Calculated properties

r2SCAN+rVV10 predicts that monoclinic TiKCsS₃ [C2/c, monoclinic] has a [101̄]-direction electron mass of 2.6 m0 and an effective mass m_n* for electrons 4° away from [101] of 5.6 m0. r2SCAN predicts that orthorhombic Sn₆Au₂Mn [Immm, orthorhombic] has a magnitude of m_s(Mn) with SOC of 3.78 μB and a total m_s (with SOC) of 3.49 μB per formula unit. r2SCAN predicts that tetragonal Ir₆WNb [P4/mmm, tetragonal] has an interband contribution to ε_2 at 0.5 eV of 12, an interband contribution to ε_2 at 0.75 eV of 26, an interband contribution to ε_2 at 1 eV of 38, an interband contribution to ε_2 at 1.25 eV of 46, an interband contribution to ε_2 at 1.5 eV of 41 and an interband contribution to ε_2 at 2 eV of 46. HSE06 gives Tl4CeTe4 [C2/m] a theoretical band-gap energy of 0.9 eV. r2SCAN gives cubic Pd₁₂V [Im3̄, cubic] a cell volume per atom of 15 Å^3/atom. r2SCAN+rVV10 predicts that triclinic C₂₄H₂₄N₂O₂ [P1̄, triclinic] has a cell volume per atom of 9 Å^3/atom. r2SCAN gives trigonal AmSc₂Ra₃O₉ [P3̄m1, trigonal] a minimum scandium–oxygen bond distance d_min of 2.05 angstrom, a minimum americium–oxygen bond distance d_min of 2.08 angstrom and a minimum radium–oxygen bond distance d_min of 2.96 angstrom. r2SCAN gives Y3Ag4Zn2 [Amm2] an energy width ΔE of the hyperbolic window of 0.00 eV and a mean interband ε″ (800–2500 nm) of 36. r2SCAN predicts that tetragonal Cu₃Pd₁₂Mn [P4/mmm, tetragonal] has a fractional change in magnetic moment per fractional change in volume of 0.91 and a modulus of hydrostatic compression of 174 GPa. r2SCAN gives monoclinic Cu₂Pd [C2/m, monoclinic] an elastic constant C44 of 66.8 GPa, an elastic constant C55 of 43.9 GPa, an elastic constant C66 of 80.2 GPa, an elastic constant C15 of 36.3 GPa, an elastic constant C25 of -11.6 GPa and an elastic constant C35 of -26.6 GPa. r2SCAN gives tetragonal Zn₂AuPtMg₂Sc₂ [P4̄m2, tetragonal] a real part of the dielectric function at 633 nm of -5.7 and a dielectric loss factor ε″ at 633 nm wavelength of 7.0. r2SCAN predicts that Li4Ta3NbO12 [R3] has an elastic constant C15 of 0.3 GPa. HSE06 predicts that orthorhombic MnTl₅Cl₈ [Cmmm, orthorhombic] has a theoretical direct band gap of 0.92 eV and a bandgap calculated with spin–orbit coupling (SOC) of 0.92 eV. r2SCAN predicts that tetragonal NbTi₂Sc [P4/mmm, tetragonal] has a real part of the dielectric function at 633 nm of 0.48 and a dielectric loss factor ε″ at 633 nm wavelength of 18. r2SCAN+U gives triclinic UPbLi₂Cl₈ [P1̄, triclinic] a site-projected magnetic moment of U of 1.87 μB. r2SCAN predicts that orthorhombic Zn₂CuPd₅ [Pbam, orthorhombic] has a formation energy of -0.4 eV per atom.